Calculated properties

With transition-state theory on rev-vdW-DF2//r2SCAN+rVV10, we obtain for tetrakis(ethylmethylamido)hafnium adsorbed on a full inhibitor layer of ethanol (bound by EtOH + OH* → C2H5O* + H2O; 5.9 per nm²) on a-HfO2 with a surface OH coverage of 6.7 per nm² (lateral cell area 1.19 nm², under 10 Pa of gas) (remark: not checked against measurements; crowded by its periodic images; one patch of a glass that a learned potential made; with estimated vibrations) a common logarithm of the fraction of sites occupied by the intact molecule at equilibrium at 250 °C, disregarding reactions of -9.4.